Computed values

Task: estimate the r²SCAN result for the (110) surface of CaLaIrCu (Amm2) (8.6 Å film).
Answer: work function φ 3.06 eV

Task: estimate the BEEF-vdW result for the (110) facet of FeCo4 (I4/m) (film thickness 13.2 Å).
Answer: work function φ 4.60 eV